Task: estimate the GGA-PBEsol result for rock-salt CaO with 1 Ba for Ca in 16 formula units (stress-free) (remark: not checked against measurements).
Answer: energy relative to 0.937 rock-salt CaO + 0.063 rock-salt BaO 66.2 meV per formula unit